compound; symmetry; theory; energy of formation [eV/atom]
Ca5MgP4; No. 6; r²SCAN+rVV10; -1.27